triclinic NbBi17Y6O36 [P1] by r²SCAN -> mass density 7.78 g cm⁻³, decomposition energy ΔE_d (compound minus competing phases) 101 meV/atom, energy of cohesion 4.81 eV atom⁻¹
eta-Fe3W3C by revTPSS -> mass density 14.78 g cm⁻³, electronic DOS g(E_F) 0.70 per eV per atom
La2GaN [C2/m], no spin by r²SCAN -> mass density 6.55 g cm⁻³, energy of cohesion 4.90 eV atom⁻¹, electronic DOS g(E_F) 0.597 per eV per atom
triclinic Ta16FeZn7N32 [P1] by r²SCAN -> mass density 9.59 g cm⁻³, decomposition energy ΔE_d (compound minus competing phases) 35 meV/atom, energy of cohesion 6.26 eV atom⁻¹
alpha-AgSbS2 [C2/c] by r²SCAN+rVV10 -> mass density 5.25 g cm⁻³, decomposition energy ΔE_d (compound minus competing phases) -4 meV/atom, energy of cohesion 3.29 eV atom⁻¹ [experiment: density = 5.2 g/cm³ (miargyrite)]
triclinic Sr4Ca3HgCo4P8O32 [P1] by r²SCAN+U -> mass density 4.22 g cm⁻³, decomposition energy ΔE_d (compound minus competing phases) 17 meV/atom
trigonal Ac2PbI2 [P-3m1] by r²SCAN+rVV10 -> mass density 6.85 g cm⁻³, decomposition energy ΔE_d (compound minus competing phases) -15 meV/atom, energy of cohesion 4.10 eV atom⁻¹
orthorhombic CoEr6Te2 [Amm2] by r²SCAN+rVV10 -> mass density 9.62 g cm⁻³, decomposition energy ΔE_d (compound minus competing phases) 16 meV/atom, electronic DOS g(E_F) 0.86 per eV per atom
wolframite InTaO4 [P2/c] by r²SCAN+rVV10 -> mass density 8.31 g cm⁻³, decomposition energy ΔE_d (compound minus competing phases) -62 meV/atom, energy of cohesion 6.41 eV atom⁻¹
Be2Si2As3P [C2] by r²SCAN -> mass density 3.73 g cm⁻³, decomposition energy ΔE_d (compound minus competing phases) 4 meV/atom
tetragonal Y3Sb2Te [I4/mmm] by r²SCAN -> mass density 5.94 g cm⁻³, decomposition energy ΔE_d (compound minus competing phases) 10 meV/atom, energy of cohesion 4.77 eV atom⁻¹, electronic DOS g(E_F) 0.29 per eV per atom
trigonal V5K3O14 [P31m] by r²SCAN -> mass density 3.02 g cm⁻³, decomposition energy ΔE_d (compound minus competing phases) -12 meV/atom, energy of cohesion 5.51 eV atom⁻¹
NaNd(SeO4)2 [P-1] by r²SCAN -> mass density 4.47 g cm⁻³, decomposition energy ΔE_d (compound minus competing phases) -44 meV/atom
Nb25S48 [Cm] by r²SCAN -> mass density 4.38 g cm⁻³, decomposition energy ΔE_d (compound minus competing phases) -2 meV/atom, energy of cohesion 5.38 eV atom⁻¹, electronic DOS g(E_F) 0.29 per eV per atom
monoclinic Pd5Te2 [C2/m] by r²SCAN+rVV10 -> mass density 10.85 g cm⁻³, decomposition energy ΔE_d (compound minus competing phases) 25 meV/atom, energy of cohesion 4.18 eV atom⁻¹, electronic DOS g(E_F) 0.51 per eV per atom
Ir3Si [I4/mcm] by r²SCAN -> mass density 18.31 g cm⁻³, decomposition energy ΔE_d (compound minus competing phases) 29 meV/atom, energy of cohesion 6.91 eV atom⁻¹, electronic DOS g(E_F) 0.58 per eV per atom [experiment: density = 18.511 g/cm³ (X-ray)]
cubic Ni7Mn [Fm-3m] by PBEsol -> mass density 9.12 g cm⁻³, decomposition energy ΔE_d (compound minus competing phases) 9 meV/atom, electronic DOS g(E_F) 1.18 per eV per atom
AgZnGaS3 [I-42d] by r²SCAN+rVV10 -> mass density 4.57 g cm⁻³, decomposition energy ΔE_d (compound minus competing phases) 17 meV/atom, energy of cohesion 3.57 eV atom⁻¹
hexagonal InAuSm [P-62m] by r²SCAN -> mass density 10.83 g cm⁻³, decomposition energy ΔE_d (compound minus competing phases) -64 meV/atom, electronic DOS g(E_F) 0.41 per eV per atom
rhombohedral InRu5Hf4 [R-3m] by r²SCAN -> mass density 13.27 g cm⁻³, decomposition energy ΔE_d (compound minus competing phases) -1 meV/atom, energy of cohesion 6.69 eV atom⁻¹, electronic DOS g(E_F) 0.36 per eV per atom
rhombohedral CrAgS2 [R3m] by r²SCAN -> mass density 5.08 g cm⁻³, energy of cohesion 3.79 eV atom⁻¹
tetragonal TiMg2O4 by r²SCAN -> mass density 3.57 g cm⁻³, decomposition energy ΔE_d (compound minus competing phases) 6 meV/atom, energy of cohesion 5.94 eV atom⁻¹ [experiment: density = 3.52 g/cm³ (tetragonal)]
Nb2Te [P4/nmm] by optB86b-vdW -> mass density 8.09 g cm⁻³, decomposition energy ΔE_d (compound minus competing phases) 8 meV/atom, electronic DOS g(E_F) 0.85 per eV per atom
In2Sn3S7 [P21/m] by r²SCAN -> mass density 4.83 g cm⁻³, decomposition energy ΔE_d (compound minus competing phases) 41 meV/atom, energy of cohesion 3.50 eV atom⁻¹
tetragonal Pd2GdSi2 [I4/mmm] by r²SCAN -> mass density 8.25 g cm⁻³, decomposition energy ΔE_d (compound minus competing phases) -79 meV/atom, energy of cohesion 5.27 eV atom⁻¹, electronic DOS g(E_F) 0.43 per eV per atom
hexagonal Co3Mg2Si [P6_3/mmc] by r²SCAN -> mass density 5.31 g cm⁻³, decomposition energy ΔE_d (compound minus competing phases) -23 meV/atom, energy of cohesion 3.91 eV atom⁻¹, electronic DOS g(E_F) 0.59 per eV per atom
cubic Mg32C15Sb [Im-3m] by HSE06 -> mass density 2.68 g cm⁻³, decomposition energy ΔE_d (compound minus competing phases) 286 meV/atom
LiZrPd6 [P4/mmm] by r²SCAN -> mass density 10.01 g cm⁻³, decomposition energy ΔE_d (compound minus competing phases) 7 meV/atom, energy of cohesion 4.55 eV atom⁻¹, electronic DOS g(E_F) 0.75 per eV per atom
CsScS2 [R-3m] by r²SCAN+rVV10 -> mass density 3.94 g cm⁻³, decomposition energy ΔE_d (compound minus competing phases) -30 meV/atom, energy of cohesion 4.80 eV atom⁻¹
monoclinic NbInO4 [C2/m] by r²SCAN -> mass density 5.26 g cm⁻³, decomposition energy ΔE_d (compound minus competing phases) 45 meV/atom, energy of cohesion 5.83 eV atom⁻¹
orthorhombic La12P4HS8 [Pmm2], spin-paired calculation by r²SCAN -> mass density 5.36 g cm⁻³, energy of cohesion 5.65 eV atom⁻¹, electronic DOS g(E_F) 0.388 per eV per atom
monoclinic Ga8Te12S3 [C2/c] by r²SCAN+rVV10 -> mass density 5.56 g cm⁻³, decomposition energy ΔE_d (compound minus competing phases) -10 meV/atom, energy of cohesion 3.21 eV atom⁻¹